We ran rev-vdW-DF2 on In2 Se5 (space group Cc, No. 9) (-3% strain along the [100] axis, no transverse cell relaxation) and found that its electron band mass is 0.23 mₑ.

We ran DFT-r2SCAN on langasite-type La3Ga5SnO14 and found that its electron band mass is 0.41 mₑ.

We ran vdW-DF-C09 on Cs1 Hg1 Se3 Y1 (space group Cmcm, No. 63) and found that its electron band mass is 0.22 mₑ.

We ran DFT-r2SCAN on PbHg3S4 (space group P-43m) and found that its electron band mass is 0.48 mₑ.

We ran WC on K1 Li1 Te2 Zn1 (space group I-4m2, No. 119) and found that its electron band mass is 0.17 mₑ.

When Ag1 As1 Cs1 Rb1 (space group P21/m, No. 11) (lattice fixed to that of CsRbAgSb) is calculated with DFT-r2SCAN, the electron band mass is 0.25 mₑ.

When Al1 Cu1 O5 Sc2 (space group P3m1, No. 156) is calculated with r²SCAN+rVV10, the electron band mass is 0.65 mₑ.

We ran DFT-r2SCAN on triclinic silver dimolybdate (+2% isotropic strain within the (100) plane) (remark: doubtful: the cell isn't fully relaxed) and found that its electron band mass is 1.98 mₑ.